Simulation summary

LDA gives ScLi₂RbP₂ (space group P-3m1, No. 164) a formation energy per atom of -0.9 eV per atom. PET-OMat-S (machine-learned potential) gives IrBaTe (space group P-6m2, No. 187) a formation energy per atom of -0.6 eV per atom. LDA predicts that ZnCuP (space group P-62m) (remark: doubtful: it includes the strain energy of another functional's geometry) has a formation energy per atom of 0.0 eV per atom. PET-MAD-S 1.6 (machine-learned potential) predicts that CV₂ (space group P-3m1, No. 164) has a formation energy per atom of -0.6 eV per atom. In the lab, CV2 (phase not stated) shows a formation enthalpy of -147.5 kJ/mol (298 K). r2SCAN predicts that ordered GeS₀.₈Se₀.₂ (space group C2/m, No. 12) has a formation energy per atom of -0.1 eV per atom. PBEsol gives ScZrV2Sb2 (space group I4mm) a formation energy per atom of -0.5 eV per atom. PBEsol gives Ga₂V₃HfC₂ (space group P3m1, No. 156) a formation energy per atom of -0.6 eV per atom. LDA gives SnAg₄Sb (space group P4mm, No. 99) a formation energy per atom of 0.0 eV per atom. HSE06 predicts that NiPt₂W (space group I4/mmm, No. 139) (remark: doubtful: it includes the strain energy of another functional's geometry) has a formation energy per atom of -0.3 eV per atom. PBEsol predicts that manganese(II) hexafluorotitanate (MnTiF₆) (space group P-1, No. 2) has a formation energy per atom of -3.0 eV per atom. PET-MAD-S 1.6 (machine-learned potential) predicts that Sc₆As₂PSe₃ (space group C2/m, No. 12) has a formation energy per atom of -1.8 eV per atom. PBEsol gives WBaAs₃ (space group C2/m, No. 12) a formation energy per atom of -0.2 eV per atom. PBEsol predicts that Al₈Ta₃Y (space group R3m, No. 160) has a formation energy per atom of -0.2 eV per atom. r2SCAN gives SnGe3Si6 (space group Imm2) a formation energy per atom of 0.1 eV per atom. LDA gives Ta4P4Te3Se (space group C2) (remark: doubtful: it includes the strain energy of another functional's geometry) a formation energy per atom of -0.5 eV per atom. RPA@PBEsol predicts that Fe2PtPd (space group P4/mmm) (remark: doubtful: it includes the strain energy of another functional's geometry) has a formation energy per atom of -0.3 eV per atom. LDA predicts that Sc2S2Se (space group R-3m) has a formation energy per atom of -1.9 eV per atom. PBEsol predicts that Hf3TiRh2 (space group P4mm) has a formation energy per atom of -0.6 eV per atom. AM05 predicts that Zn₂NiSc₃ (space group P4/mmm, No. 123) (remark: doubtful: it includes the strain energy of another functional's geometry) has a formation energy per atom of -0.4 eV per atom. MACE-MPA-0+D3(BJ) (machine-learned potential) gives Ga₄In₂TeS₃Se₂ (space group Cm, No. 8) a formation energy per atom of -0.5 eV per atom. PET-OMat-S (machine-learned potential) predicts that Zr3PtAl3Ge2 (space group P-62m) has a formation energy per atom of -0.8 eV per atom. MACE-MPA-0 (machine-learned potential) gives Ti4TaW3Al2 (space group P4mm) a formation energy per atom of -0.2 eV per atom. r2SCAN+SOC gives Zn₃La (space group Pmmn, No. 59) a formation energy per atom of -0.3 eV per atom. r2SCAN gives Ga₅In₂N₇ (space group I-4m2, No. 119) a formation energy per atom of -0.4 eV per atom. HSE06 predicts that Nb₂TaS₂Se₄ (space group P3m1, No. 156) (remark: doubtful: it includes the strain energy of another functional's geometry) has a formation energy per atom of -1.0 eV per atom. BEEF-vdW predicts that Pd₂CaAs₂P₂ (space group Immm, No. 71) has a formation energy per atom of -0.4 eV per atom. optPBE-vdW gives HfScMg (space group P3m1, No. 156) a formation energy per atom of 0.0 eV per atom. LDA gives SnPb₃Te₄ (space group R-3m, No. 166) (remark: doubtful: it includes the strain energy of another functional's geometry) a formation energy per atom of -0.3 eV per atom. HSE06 predicts that AlHf₄PC₂ (space group P-6m2, No. 187) has a formation energy per atom of -1.0 eV per atom. SevenNet-l3i5 (machine-learned potential) predicts that Hf2MoN (space group Immm) has a formation energy per atom of -0.7 eV per atom. MS0 predicts that ordered HfSe₁.₅S₀.₅ (space group P-3m1, No. 164) (remark: doubtful: it includes the strain energy of another functional's geometry) has a formation energy per atom of -1.4 eV per atom. LDA gives ordered Hf₀.₂₅Zr₀.₇₅H₂ (space group I4/mmm, No. 139) a formation energy per atom of -0.8 eV per atom.